Calculated properties

When neutral interstitial molybdenum (Mo<sub>i</sub>) in TaMo<sub>3</sub>S<sub>6</sub>Se<sub>2</sub> (Pm, No. 6) (relative to the pure elements, supercell of 24 atoms) is calculated with optB88-vdW (remark: doubtful: it includes the strain energy of another functional's geometry), the E<sub>form</sub> is 0.9 eV.

When neutral platinum on the aluminum site (PtAl) in W<sub>2</sub>PtCuAl<sub>8</sub> (P4/mmm, No. 123) (relative to the pure elements, supercell of 24 atoms) is calculated with MACE-MPA-0 (machine-learned potential), the E<sub>form</sub> is -0.2 eV.

When the neutral tellurium vacancy (VTe) in Mo<sub>2</sub>SSe<sub>2</sub>Te (P2<sub>1</sub>/m, No. 11) (relative to the pure elements, supercell of 24 atoms) is calculated with PBE+D3(BJ), the E<sub>form</sub> is 2.5 eV.

When the neutral zinc vacancy (VZn) (12-fold site) in gamma-brass Ir<sub>2</sub>Zn<sub>11</sub> (iridium-rich, 26 atoms/cell) is calculated with PET-OMat-S (machine-learned potential), the E<sub>form</sub> is 0.3 eV.

We ran PBE+D3 on neutral arsenic on the gallium site (AsGa) (site 2 of 2) in InGa<sub>2</sub>As<sub>3</sub> (P3m1, No. 156) (relative to the pure elements, supercell of 24 atoms) (remark: doubtful: it includes the strain energy of another functional's geometry) and found that its E<sub>form</sub> is 1.7 eV.

We ran optB88-vdW on neutral hafnium on the zirconium site (HfZr) in Hf<sub>2</sub>ZrS<sub>3</sub>Se<sub>3</sub> (P3m1, No. 156) (relative to the pure elements, supercell of 36 atoms) (remark: doubtful: it includes the strain energy of another functional's geometry) and found that its E<sub>form</sub> is -0.1 eV.

When the neutral indium vacancy (VIn) (site 1 of 3) in ordered In<sub>0.75</sub>Al<sub>0.25</sub>N (P3m1, No. 156) (relative to the pure elements, supercell of 32 atoms) is calculated with PET-OMat-S (machine-learned potential), the E<sub>form</sub> is 5.8 eV.

We ran PET-MAD-S 1.6 (machine-learned potential) on a neutral Se-on-S antisite in TiSSe (P-3m1) (24-atom cell, from the pure elements) (remark: doubtful: it includes the strain energy of another functional's geometry) and found that its E<sub>form</sub> is 0.4 eV.

When a neutral H interstitial in Mo4SSe7 (Pm) (24-atom cell, from the pure elements) is calculated with r2SCAN+D3(BJ), the E<sub>form</sub> is 1.2 eV.

When a neutral C interstitial in Nb2AlC MAX phase (P63/mmc) (32-atom cell, from the pure elements) is calculated with r²SCAN, the E<sub>form</sub> is 0.9 eV.

When the neutral aluminum vacancy (VAl) in AgCuAl (Imm2, No. 44) (relative to the pure elements, supercell of 27 atoms) is calculated with DFT-LDA (remark: doubtful: it includes the strain energy of another functional's geometry), the E<sub>form</sub> is 1.8 eV.

We ran r²SCAN on the neutral silicon vacancy (VSi) in Zn<sub>2</sub>SiO<sub>4</sub>-II (relative to the pure elements, supercell of 28 atoms) (remark: doubtful) and found that its E<sub>form</sub> is 14.6 eV.

We ran GGA-PBEsol on the neutral sulfur vacancy (VS) (3-fold site) in WS<sub>3</sub> (Imma, No. 74) (sulfur-rich, 32 atoms/cell) and found that its E<sub>form</sub> is 2.0 eV.

When the neutral selenium vacancy (VSe) (next to 1 Al and 3 Co) in LiAlCo<sub>4</sub>Se<sub>8</sub> (F-43m, No. 216) (relative to the pure elements, supercell of 28 atoms) is calculated with MACE-MPA-0 (machine-learned potential), the E<sub>form</sub> is 2.8 eV.

When a neutral Si-on-C antisite (site 1 of 6) in PbSi5C6 (P3m1) (36-atom cell, from the pure elements) is calculated with revPBE (remark: doubtful: it includes the strain energy of another functional's geometry), the E<sub>form</sub> is 3.5 eV.

When neutral carbon on the germanium site (CGe) in Pb<sub>3</sub>SiGe<sub>2</sub>C<sub>6</sub> (P31m, No. 157) (relative to the pure elements, supercell of 36 atoms) is calculated with GGA-PBE, the E<sub>form</sub> is 4.4 eV.